Computed values

r²SCAN gives C (space group Fd-3m) (in tension along [211], other stresses relaxed) a d_min(C–C) at peak stress (neighbor pairs of the unstrained lattice) of 1.53 angstrom and a d_max(C–C) at peak stress over the neighbour pairs of the undeformed lattice of 1.76 angstrom.